Computed values

[harmonic transition-state theory on optB88-vdW//rev-vdW-DF2] *AlH(CH3)Cl → *Al(CH3)Cl + *H on the Al/Ir-terminated IrAl(110) facet (remark: the same calculation in rev-vdW-DF2 missed its lab check on barriers; a bond is so stretched that an adsorbate may be little more than its pieces; no saddle was found on the path): 200 °C forward rate constant, log10(k/s⁻¹) = 11.2, 300 °C forward rate constant, log10(k/s⁻¹) = 11.7, 400 °C forward rate constant, log10(k/s⁻¹) = 12.0
[LAK on r²SCAN geometries] InP (F-43m) at 6.25% Cd occupancy of the In site (1.2×10²¹ Cd atoms per cm³), neutral dopants in a periodic supercell, lattice constants fixed at the undoped r2SCAN+rVV10 values, without SOC (remark: not checked against measurements): Fermi energy below the valence band edge for jellium doping of the pure host to the same hole density = 0.256 eV
[transition-state theory on HSE06-D3(BJ)//r²SCAN+rVV10] bare amorphous InGaZnO4, reaction Ta(NMe2)5 → Ta(NMe2)4* + NMe2* (dissociative adsorption), 1.16 nm² supercell (remark: r2SCAN+rVV10 missed its lab check on barriers; one patch of a glass that a learned potential made; other bonds change too): log10 k_ads→TS (k in s⁻¹) at 100 °C = 2.9, log10 k_ads→TS (k in s⁻¹) at 200 °C = 4.9, log10 k_ads→TS (k in s⁻¹) at 300 °C = 6.2, log10 k_ads→TS (k in s⁻¹) at 400 °C = 7.1
[r2SCAN] Ru (Fm-3m), in tension along [100], other stresses relaxed (remark: past the first instability in r2SCAN): transverse strain ε_⊥ orthogonal to [010] and the load under an applied tensile strain of 22.5% = -4.9 %, transverse strain ε_⊥ orthogonal to [010] and the load under an applied tensile strain of 25% = -5.4 %, transverse strain ε_⊥ orthogonal to [010] and the load under an applied tensile strain of 27.5% = -5.8 %, transverse strain ε_⊥ orthogonal to [010] and the load under an applied tensile strain of 30% = -6.3 %
[B2GP-PLYP-D3(BJ)//ωB97X-D3(BJ)] gas-phase dissociative ionization e⁻ + Zr(NMe2)(OH) → Zr(OH)⁺ + NMe2 + 2 e⁻ (remark: not checked against measurements; a ground state's spin is unsure): thermochemical threshold E_th(0 K) = 9.95 eV
[r2SCAN] body-centered cubic tungsten, migration of the Sn_W–Vac_W pair, path: the lowest for long-range travel (remark: the same calculation in PBEsol missed its lab check): activation volume for migration (positive when the barrier increases with pressure) = 1.0 Å3, strain derivative of the migration barrier for biaxial strain in the (110) plane (tensile positive), minimum over orientations = -90 meV/%, biaxial strain sensitivity of the activation energy for migration, (110) plane, tension positive, signed maximum over orientations = 68 meV/%, lowest (signed) strain coefficient of the migration energy among orientations, under uniaxial tension along [100] = -17 meV/%, maximum strain derivative of the migration barrier over orientations, uniaxial stress along [100] (tensile strain positive) = 7 meV/%
[HSE06] Re4YSi2 (P42/mnm), at the r2SCAN equilibrium geometry: G/A (ballistic) across (001) = 0.515 ×10¹⁵ S/m², G/A (ballistic) across (100) = 0.308 ×10¹⁵ S/m², G/A (ballistic) across (110) = 0.288 ×10¹⁵ S/m², G/A (ballistic) across (101) = 0.487 ×10¹⁵ S/m², G/A (ballistic) across (111) = 0.464 ×10¹⁵ S/m²
[r²SCAN on r²SCAN+rVV10 geometries] a-SiO2 with OH coverage of 4.1 nm⁻², F atom (bonded to Si of the surface; accepting an H bond from O) of reacted XeF2 (split into FXe (on O) and F (on Si)), coverage 0.69 × 10¹⁴ cm⁻² (remark: one small patch, and a learned potential made the glass; the surface is metastable, as it has a lower form; other products may be lower): Q_Bader of F (ground state) = -0.85 e, Bader charge of F with the core hole (hole charge included) = -0.03 e, increase in the adsorbate's Bader electron population with the core hole (an overestimate of the charge transfer) = 0.14
[r²SCAN+rVV10] rutile-type TiO2 with 2 substitutional Y on the Ti sublattice and 2 interstitial H per 8-formula-unit cell, lowest arrangement found, stress-free, space group Ima2 (remark: not checked against measurements): effective number of neighbours coordinating yttrium = 6, Δr_max(Y) from the ideal site = 0.00 angstrom, Δr_max(O) from the ideal site = 0.22 angstrom, mean hydrogen–ligand distance = 0.972 angstrom, minimum bond length around H = 0.972 angstrom, effective number of neighbours coordinating hydrogen = 1
[r²SCAN ΔSCF on r²SCAN+rVV10 geometries] bixbyite (Ia-3) Y2O3 with a hydroxylated (111) face carrying bridging OH at an areal density of 3.1 nm⁻², surface Y atom (bonded to 6 O, and to Cl of the adsorbate; 1.6 Å below the adsorbate-free surface's top heavy atom) beside the adsorbed product of the step O-H* + HfCl4 → O-HfCl3* + HCl, coverage 0.52 × 10¹⁴ cm⁻² (remark: its lab check passed, but had no case like this; the product may have lower forms; less sure for a transition metal in a compound): Y 3d5/2 CLS relative to the substrate component = 0.24 eV, Y 3d5/2 initial-state shift vs. the substrate line = 0.30 eV, Y 3d5/2 final-state shift vs. the substrate line = -0.06 eV
[detailed balance with unit sticking on rev-vdW-DF2] N(CH3)3 on Ni(111) (remark: this method missed its lab check on binding energies): base-10 logarithm of the desorption rate constant in s⁻¹ at 200 °C = 6.0, base-10 logarithm of the desorption rate constant in s⁻¹ at 300 °C = 7.8, base-10 logarithm of the desorption rate constant in s⁻¹ at 400 °C = 9.1
[HSE06 on r²SCAN+rVV10 geometries] anatase-phase TiO2 with 2 Al substituted for Ti and 1 O atom removed in a cell of 16 formula units, one special quasirandom structure, stress-free, space group P1 (remark: not checked against measurements): calculated bandgap energy = 3.96 eV
[r²SCAN on r²SCAN+rVV10 geometries] Cl-terminated Si(100)-(2×1) (one Cl per dimer atom), reacted AlEt3 (split into C4H10AlCl (with Cl from the slab, with no bond to the surface) and C2H5 (on Si)), coverage 0.85 × 10¹⁴ cm⁻² (remark: other products may be lower): adsorbate-induced vacuum level shift relative to the adsorbate-free surface = 0.01 eV
[ωB97M-V//ωB97X-D3(BJ)] the gas-phase dissociative ionization e⁻ + GeMe3(SiH3) → GeMe3 + SiH3⁺ + 2 e⁻ (remark: not checked against measurements): thermochemical threshold E_th(0 K) = 11.13 eV
[transition-state theory on HSE06-D3(BJ)//r²SCAN+rVV10] amorphous Si3N4 surface with 4.3 NH2 nm⁻² and 4.3 NH nm⁻², (cyclopentadienyl)tris(dimethylamido)hafnium adsorbed on a full inhibitor layer of pivalic acid (bound by tBuCOOH + NH2* → C5H9O2* + NH3; 3.4 per nm²), less one molecule per cell,, cell footprint 1.16 nm², gas pressure set to 10 Pa (remark: not checked against measurements; one patch of a glass that a learned potential made; the slab has a lower form; with estimated vibrations): log10 of the equilibrium fractional coverage of the molecular (non-dissociated) precursor state at 250 °C, ignoring its reactions = -7.8
[r2SCAN] stack of HfO2 on In-terminated InAs(001), interface 1, the upper cation-terminated (001) face of InAs against HfO2 (remark: one small model of the interface; the same calculation in HSE06 missed its lab check): height of the InAs valence band maximum above that of amorphous HfO2 = 1.93 eV, electron barrier height from the InAs CBM to the amorphous HfO2 CBM = 2.53 eV
[rev-vdW-DF2] transition state for C diffusion into Co/Si-terminated CoSi(100), C coverage 1.3 × 10¹⁴ cm⁻², lowest-energy adsorption site ↔ lowest-energy subsurface site no deeper than 2.15 Å: ν_⊥(C) (lower of two modes perpendicular to the path, fixed host) = 548 1/cm, higher of the two C vibrational frequencies perpendicular to the path (host atoms fixed) = 658 1/cm
[r²SCAN+rVV10] Ga-substituted polar orthorhombic ZrO2 with Ga on 6.25% of cation sites and 1.56% of the O sites vacant to compensate it, (111) film, +1% biaxial strain, Zr30Ga2O63 SQS cell, single domain, axis 1 = long axis, axis 3 ∥ P (fluorite reference) (remark: not checked against measurements): C44 = 70 GPa, C55 = 56 GPa, C66 = 94 GPa
[r2SCAN] aluminum nitride (AlN) (P63mc), ordered substitutional alloy with Y occupying 1/8 of the Al sites, B4 parent lattice, cell formula Al7YN8, cell symmetry P3m1, total charge 0, shear plane (10-10), shear direction [-12-10], all other stresses zero: E_strain at shear strain γ = 1.4% = 0.6 meV per atom, E_strain at shear strain γ = 3.5% = 4.0 meV per atom, E_strain at shear strain γ = 7% = 15.6 meV per atom, E_strain at shear strain γ = 10.5% = 33.8 meV per atom, E_strain at shear strain γ = 14% = 57.4 meV per atom, E_strain at shear strain γ = 17.5% = 85.1 meV per atom
[r2SCAN] m-hafnium oxide, (H_i + C_O) complex, at the O site with 3 Hf neighbors (average distance 2.08 Å), spin moment 0 μB in the +3 charge state and 1 μB in the +2 charge state, with the +2 charge state in a metastable structure (remark: it has rearranged away from the named sites; one charge is never the lowest (negative U); from an extrapolated curve; such barriers missed their lab check, and real ones can be far lower): ΔE_b for electron capture, q = +3 (classical, from potential energy curves along the configuration coordinate) = 0.00 eV, activation barrier for capture of an electron at charge +3, Marcus model = 0.01 eV
[r²SCAN ΔSCF on r²SCAN+rVV10 geometries] Mo(110) slab with a p(2×1) array of O adatoms in threefold-coordinated hollows (½ monolayer), N atom (in C3H3N2; bonded to 2 C, and to 2 Mo of the surface) of reacted imidazole (split into C3H3N2 (on Mo) and H (on Mo)), coverage 0.89 × 10¹⁴ cm⁻² (remark: its lab check passed, but had no case like this; other products may be lower): N 1s BE (vs. E_F, one-point calibration to experiment) = 399.03 eV
[ωB97X-D3(BJ)] gaseous SiFBr2⁺, singlet, cation of: dibromofluorosilyl radical: Si–F interatomic distance = 1.545 angstrom, distance from central Si to ligand Br = 2.087 angstrom, Br–Si–Br angle = 125 degrees, ∠Br–Si–F = 117 degrees
[r²SCAN+rVV10] hydroxylated α-Al2O3(0001) surface with 15.3 bridging OH groups per nm², gain peak (mostly the O-H stretch of OH bonded to two Al) in the infrared difference spectrum (after less before, reacting groups only, field normal to the surface, 20 cm-1 line width) of the step O-H* + SiH3(NSi2H6) → O-SiH3* + disilazane, 1.4 nm² surface cell (remark: not checked against measurements; the product may have lower forms): ΔI_IR gained per cell (equal-height single line) = 52 km/mol
[r²SCAN+rVV10] free-standing (010) slab of antipolar orthorhombic (Pbca) ZrO2 with 8 cation layers, hkl relative to a 10.1 Å × 5.3 Å × 5.1 Å cell, unpassivated (remark: not checked against measurements): tensile (+) or compressive (−) surface stress along the cell's 5.08 Å axis = -2.27 N/m, surface stress component perpendicular to the 5.08 Å axis (positive in tension) = -4.36 N/m, absolute value of the shear surface stress τ_xy with x parallel to the 5.08 Å lattice vector = 0.00 N/m
[LDA on r²SCAN+rVV10 geometries] Sc in place of Al paired with O in place of N at the 180° domain wall on (10-10) in wurtzite AlN, the zigzag inversion boundary IDB*, charge +1, defect at (0.333, 0.667, 0) and (0.667, 0.333, 0) of the non-polar parent's cell, one defect per 93 Å² of wall, wall moving held flat (remark: not checked against measurements): E_b of the pristine domain wall (same wall area) = 2.976 eV
[ωB97X-D3(BJ)] gaseous LuCl⁻, doublet, anion of: lutetium monochloride (remark: more diffuse functions might bind the anion more): ZPE correction = 0.019 eV, vibrational frequency (harmonic) = 302 1/cm
[PBE0-D3(BJ) on r²SCAN+rVV10 geometries] porous OSG (SiCOH) network of composition Si27C18O45H54 with three Si atoms for every two methyl groups, reaction Si-O + HCl → Si-Cl + H-O of one molecule with one Si-O bond, one typical bond, r = 1.61 Å, θ(Si–O–Si) = 149°, nearest neighbors of attacked Si: 4 O, of leaving O: 2 Si (remark: barely checked against measurements; the glass is a bond-switching model; probably about 0.2 eV too low, to judge by coupled cluster on molecules): transition state energy E_TS (referenced to the free gas and pristine glass) = 1.37 eV, ΔE‡ relative to the molecule's lowest minimum beside the bond = 1.79 eV
[B2GP-PLYP-D3(BJ)//ωB97X-D3(BJ)] gaseous H2O2, name: hydrogen peroxide (remark: not checked against measurements): electron affinity (adiabatic, anion rearranged) = 1.26 eV
[transition-state theory on rev-vdW-DF2//r²SCAN+rVV10] clean (111) facet of Cu, reaction Hf(OiPr)4 → C12H27HfO4* + H* (by C-H scission; Hf(OiPr)4 = tetraisopropoxohafnium) at a full inhibitor layer of aniline (bound by aniline → C6H6N* + ½ H2; 5.4 per nm²), cell footprint 1.48 nm², gas pressure set to 10 Pa (remark: not checked against measurements; a higher saddle may lie on the way; a surface atom is drawn up, over an unknown barrier; an unconfirmed saddle; the inhibitors move aside, over an unknown barrier; with estimated vibrations): Arrhenius activation energy at 250 °C, relative to the adsorbed state = 2.42 eV, common logarithm of the forward reaction rate coefficient (per second, from the adsorbed state) at 250 °C = -11.4, log10(k_rev/s⁻¹) at 250 °C = 8.3, log10 of the reactive sticking coefficient at 250 °C = -25.3
[LAK on r²SCAN geometries] amorphous 10:1:1 indium-gallium-zinc oxide, In atom (bonded to 5 O; 3.60 Å from the defect) at an O vacancy (charge 0; the missing O was bonded to 3 In; nearest metals In at 1.4 Å, In at 2.1 Å, In at 2.2 Å, In at 3.2 Å and In at 3.6 Å) (remark: such values missed their lab check, which had only other elements; a learned potential made the glass): ¹¹⁵In nuclear quadrupole coupling constant (C_Q) = -254 MHz
[scalar-relativistic Hartree-Fock] isolated neutral Ti–Mn diatomic system, b = 0 trajectory on the lowest electronic state found, as a function of relative translational energy (remark: not checked against measurements): minimum approach distance at an energy of 10 eV = 1.527 angstrom, minimum approach distance at an energy of 30 eV = 1.173 angstrom, minimum approach distance at an energy of 100 eV = 0.894 angstrom, minimum approach distance at an energy of 300 eV = 0.693 angstrom, minimum approach distance at an energy of 1000 eV = 0.505 angstrom, minimum approach distance at an energy of 3000 eV = 0.3378 angstrom
[r²SCAN+rVV10] Ti-doped t-HfO2 (P42/nmc, 12.5% Ti on cation sites), on a (001) polar-phase template at +2% epitaxial strain, in its own energetically favored orientation, one Hf28Ti4O64 quasirandom configuration (remark: not checked against measurements; the tetragonal cell is distorted, and is tetragonal only on average): one third of the trace of the optical dielectric tensor = 4.84